Simulation summary

Compound, Space group, System, Method, Remark, Result
trigonal CdTiSO₆, P312, -, DFT-PBEsol, -, minimum optical phonon frequency ω_min at the Γ point (imaginary modes negative) 45.42 cm⁻¹; average ε_∞ 4.835; long-wavelength refractive index n_∞ averaged over polarisation directions 2.199; refractive index difference n_e − n_o -0.327
cubic zinc monoselenide, Fm3̄m, +2% biaxial strain in the (001) plane, DFT-r2SCAN, -, minimum optical phonon frequency ω_min at the Γ point (imaginary modes negative) -63.74 cm⁻¹
tetragonal Pb₄CdTe₅, I4/mmm, -, GFN1-xTB (tight binding), -, minimum optical phonon frequency ω_min at the Γ point (imaginary modes negative) 20.09 cm⁻¹
orthorhombic PbZn₃Se₂Te₂, Amm2, -, DFT-r2SCAN, -, minimum optical phonon frequency ω_min at the Γ point (imaginary modes negative) 33.77 cm⁻¹; average ε_∞ 8.877; long-wavelength refractive index n_∞ averaged over polarisation directions 2.979
rhombohedral BaPdHgIn, R3m, -, HSEsol, -, minimum optical phonon frequency ω_min at the Γ point (imaginary modes negative) 48.38 cm⁻¹
LiLuNiSn, F-43m, "+2% biaxial strain in the (001) plane, other dimensions held", SevenNet-l3i5 (machine-learned potential), -, minimum optical phonon frequency ω_min at the Γ point (imaginary modes negative) 105.5 cm⁻¹
half-Heusler ScPtBi, -, -, DFT (LDA), -, minimum optical phonon frequency ω_min at the Γ point (imaginary modes negative) 139.8 cm⁻¹
trigonal Co₂AlSi₂, P3̄m1, +2% biaxial strain in the (0001) plane, DFT-PBEsol, -, minimum optical phonon frequency ω_min at the Γ point (imaginary modes negative) 197.9 cm⁻¹
orthorhombic NbRuIrCo, Pmmm, +0.8% biaxial strain in the (001) plane, DFT-HSE06, -, minimum optical phonon frequency ω_min at the Γ point (imaginary modes negative) 147.5 cm⁻¹
tetragonal AlB₂N₃, I4̄m2, at 12 GPa, DFT-r2SCAN, -, minimum optical phonon frequency ω_min at the Γ point (imaginary modes negative) 345.9 cm⁻¹; directionally averaged lattice thermal conductivity κ_L at 300 K 240.6 W/m·K; lattice thermal conductivity perpendicular to the c axis at 300 K 276.9 W/m·K; direction-averaged lattice contribution to the thermal conductivity at 300 K with every element isotopically pure 259.7 W/m·K
tetragonal trilithium vanadate, I4̄2m, -, DFT-PBEsol, -, minimum optical phonon frequency ω_min at the Γ point (imaginary modes negative) 234.0 cm⁻¹; average ε_∞ 3.267; long-wavelength refractive index n_∞ averaged over polarisation directions 1.808; refractive index difference n_e − n_o -0.003
rhombohedral K₂SnTeO₆, R3, -, DFT-r2SCAN, -, minimum optical phonon frequency ω_min at the Γ point (imaginary modes negative) 131.9 cm⁻¹; average ε_∞ 3.010; long-wavelength refractive index n_∞ averaged over polarisation directions 1.735; refractive index difference n_e − n_o -0.162
Hf4RhIn, P4/mmm, "+2.4% biaxial strain in the (001) plane, other dimensions held", PET-OMAD-S (machine-learned potential), -, minimum optical phonon frequency ω_min at the Γ point (imaginary modes negative) 51.27 cm⁻¹
orthorhombic K₂PdO₂, Immm, -, CHGNet 0.3.0 (machine-learned potential), -, minimum optical phonon frequency ω_min at the Γ point (imaginary modes negative) -64.06 cm⁻¹
vacancy-ordered double perovskite Rb2TiCl6, Fm-3m, -, DFT-PBEsol, -, minimum optical phonon frequency ω_min at the Γ point (imaginary modes negative) 42.89 cm⁻¹
rhombohedral cadmium germanium nitride, R3̄m, -, DFT-PBEsol, -, minimum optical phonon frequency ω_min at the Γ point (imaginary modes negative) 78.51 cm⁻¹
W2P, I4/mcm, -, DFT-HSE06, -, minimum optical phonon frequency ω_min at the Γ point (imaginary modes negative) 92.15 cm⁻¹
trigonal ScAgS₂, P3m1, -, DFT-PBEsol, -, minimum optical phonon frequency ω_min at the Γ point (imaginary modes negative) 60.42 cm⁻¹; average ε_∞ 8.920; long-wavelength refractive index n_∞ averaged over polarisation directions 2.987; refractive index difference n_e − n_o 0.093
cubic TiNi₂, Fd3̄m, -0.8% uniaxial strain along [001], DFT-HSE06, -, minimum optical phonon frequency ω_min at the Γ point (imaginary modes negative) -79.60 cm⁻¹
Hf2Zr2S3Se5, P3m1, +1.5% biaxial strain in the (0001) plane, r²SCAN+D3(BJ), -, minimum optical phonon frequency ω_min at the Γ point (imaginary modes negative) 15.22 cm⁻¹
orthorhombic HfTiNb₈, Cmmm, +1.5% biaxial strain in the (010) plane, PET-MAD-S 1.6 (machine-learned potential), -, minimum optical phonon frequency ω_min at the Γ point (imaginary modes negative) 32.11 cm⁻¹
cubic HfNbF₆, Fm3̄m, -, vdW-DF3-opt2, "doubtful: a missing or small moment may come from starting with too little spin, or none", minimum optical phonon frequency ω_min at the Γ point (imaginary modes negative) 63.36 cm⁻¹
orthorhombic Pb₄SSe₂Te, Cmmm, -, PET-OMat-S (machine-learned potential), -, minimum optical phonon frequency ω_min at the Γ point (imaginary modes negative) 17.33 cm⁻¹
tetragonal perovskite strontium hafnium oxide, -, -, DFT-r2SCAN, -, minimum optical phonon frequency ω_min at the Γ point (imaginary modes negative) -74.92 cm⁻¹; average ε_∞ 4.084; long-wavelength refractive index n_∞ averaged over polarisation directions 2.021; refractive index difference n_e − n_o 0.027
rhombohedral RbNaCdSnCl₆, R3, -, PET-MAD-S 1.6 (machine-learned potential), -, minimum optical phonon frequency ω_min at the Γ point (imaginary modes negative) 36.84 cm⁻¹
trigonal Cd₃Zn₃SeTe₅, P3m1, at 1 GPa, Stillinger-Weber (force field), -, minimum optical phonon frequency ω_min at the Γ point (imaginary modes negative) 27.42 cm⁻¹
TiCu3, Pm-3m, on the lattice of TiPd3, DFT-PBEsol, -, minimum optical phonon frequency ω_min at the Γ point (imaginary modes negative) 96.78 cm⁻¹
tetragonal YZn₅Sb, P4/mmm, -, SevenNet-0 (machine-learned potential), -, minimum optical phonon frequency ω_min at the Γ point (imaginary modes negative) -72.44 cm⁻¹
tetragonal TiNi₄, I4/m, -, HISS, -, minimum optical phonon frequency ω_min at the Γ point (imaginary modes negative) 158.7 cm⁻¹
hexagonal SnFe₃Ge₂, P6/mmm, -0.5% uniaxial strain along [11-20], SevenNet-l3i5 (machine-learned potential), -, minimum optical phonon frequency ω_min at the Γ point (imaginary modes negative) 46.58 cm⁻¹
tetragonal InGa₂Al₂N₅, I4̄m2, -, PET-OMat-S (machine-learned potential), -, minimum optical phonon frequency ω_min at the Γ point (imaginary modes negative) 104.3 cm⁻¹; directionally averaged lattice thermal conductivity κ_L at 300 K 58.56 W/m·K; lattice thermal conductivity perpendicular to the c axis at 300 K 74.18 W/m·K; direction-averaged lattice contribution to the thermal conductivity at 300 K with every element isotopically pure 61.78 W/m·K
tetragonal CaZn₂WAs₄, I4̄2m, -, DFT-HSE06, -, minimum optical phonon frequency ω_min at the Γ point (imaginary modes negative) 35.09 cm⁻¹